Computed values

Q: What does HSE06 give for AlS2Tl in I-4m2, tetragonal (in the KAlS2 lattice)?
A: The computed band gap is 2.25 eV.

Q: What does HSE06 give for AgInSe3Sr in Cmcm, orthorhombic (in the SrYAgSe3 lattice)?
A: The computed band gap is 0.74 eV.

Q: What does HSE06 give for BIn4P5 in R3m, rhombohedral (remark: doubtful)?
A: The computed band gap is 0.37 eV.

Q: What does r2SCAN0 give for AlAs3BGa in P3m1, trigonal (under 10 GPa)?
A: The computed band gap is 2.12 eV.

Q: What does TPSSh give for marcasite-type iron diselenide in Pnnm, orthorhombic?
A: The computed band gap is 1.37 eV.
When it is measured, the band gap is 0.9 eV.

Task: estimate the HISS result for AlZr2 in Amm2, orthorhombic.
Answer: computed band gap 0.00 eV
When AlZr2 (phase not stated) is measured, the band gap is 0 eV (metallic, no gap).

Task: estimate the LDA result for MoNb2S8Zr in P3m1, trigonal.
Answer: computed band gap 0.00 eV

Q: What does r2SCAN50 give for K2MgNa2P4Zn3 in Fmm2, orthorhombic?
A: The computed band gap is 3.76 eV.

Q: What does HSEsol give for Al2PtPd in P4/mmm (on the lattice of Mg2PtPd)?
A: The computed band gap is 0.00 eV.

Q: What does HSE06 give for AgAlSe4Si in I-4, tetragonal?
A: The computed band gap is 3.12 eV.

Task: estimate the HISS result for CuIn3Rh2 in Cmmm, orthorhombic.
Answer: computed band gap 0.00 eV

Q: What does DD-RSH-CAM give for gallium niobate (GaNbO4) in F-43m, cubic (in the AlNbO4 lattice)?
A: The computed band gap is 9.47 eV.

Q: What does r2SCAN+rVV10 give for PdS3Si in C2/m, monoclinic?
A: The computed band gap is 1.33 eV.

Task: estimate the PBEsol result for BaGa2MgZn2 in P-3m1, trigonal.
Answer: computed band gap 0.00 eV

Task: estimate the r²SCAN result for Au2CuZn in I-4m2, tetragonal.
Answer: computed band gap 0.00 eV

Q: What does HISS give for Al7CdLa2 in P4mm, tetragonal?
A: The computed band gap is 0.00 eV.

Q: What does r²SCAN give for AsYZn in P-6m2, hexagonal?
A: The computed band gap is 0.00 eV.

Q: What does HISS give for Ag3C6LiNa2 in R32, rhombohedral?
A: The computed band gap is 3.55 eV.

Task: estimate the sX-LDA result for AlLa3O in Pm-3m, cubic (shear strain of +1.12% between the [110] and [001] directions).
Answer: computed band gap 0.00 eV

Task: estimate the evGW@r2SCAN result for AgBaS2ScTe in Cmcm, orthorhombic.
Answer: computed band gap 1.97 eV

Q: What does HSE06 give for Fr2MgTe2 in Ibam, orthorhombic?
A: The computed band gap is 2.59 eV.

Q: What does HSE06 give for MgN2Sb2Sr5 in I4/mmm, tetragonal?
A: The computed band gap is 0.61 eV.

Task: estimate the sX-LDA result for Cd2Pb2SeTe3 in P3m1, trigonal (in the Cd2Hg2SeTe3 lattice).
Answer: computed band gap 1.02 eV

Task: estimate the vdW-DF2 result for Y2LuAlO in P4/mmm (at 15 GPa).
Answer: computed band gap 0.00 eV

Task: estimate the HSEsol result for C4SiTa2W in P3m1, trigonal (+1.6% (0001) biaxial strain, out-of-plane dimension fixed).
Answer: computed band gap 0.00 eV

Task: estimate the r2SCAN+SOC result for ordered PbSi0.25Ge0.75 in P3m1, trigonal (biaxially strained by -2.25% in the (10-10) plane).
Answer: computed band gap 0.00 eV

Q: What does r²SCAN give for CdMg2Se5Zn2 in R3m, rhombohedral?
A: The computed band gap is 1.83 eV.

Task: estimate the MGGAC result for magnesium orthogermanate (Mg2GeO4) in Fddd, orthorhombic.
Answer: computed band gap 4.27 eV
In experiments on Mg2GeO4 (spinel, Fd-3m), the optical gap is 5.1 eV (film, spectroscopic ellipsometry).

Task: estimate the r²SCAN result for Ba2NbO6Sn in Fm-3m, cubic.
Answer: computed band gap 0.00 eV

Task: estimate the mTASK result for aluminum monoselenide (AlSe) in R-3m, rhombohedral.
Answer: computed band gap 2.40 eV

Task: estimate the HSE06 result for BiInO3 in Pna21 (-1.2% biaxial strain in the (001) plane).
Answer: computed band gap 4.14 eV

Q: What does HISS give for AlAs3N4 in R3m, rhombohedral (remark: doubtful: it relaxed to a cell whose proportions differ from the given one's by over 8%)?
A: The computed band gap is 1.34 eV.